{"formula": "anti-CdI2-type dititanium oxide", "sg": "P-3m1", "case": "substitutional nitrogen impurity at the oxygen site, 5.56% N doping", "xc": "SOGGA", "average DOS within approximately ±0.4 eV of the Fermi level [states/eV per atom]": 0.435}
{"formula": "tetragonal Hf4Rh3Zn", "sg": "I4/mmm", "case": "substitutional iridium impurity at the rhodium site (14-fold site), on 1 of 12 sublattice sites", "xc": "BEEF-vdW", "average DOS within approximately ±0.4 eV of the Fermi level [states/eV per atom]": 0.706}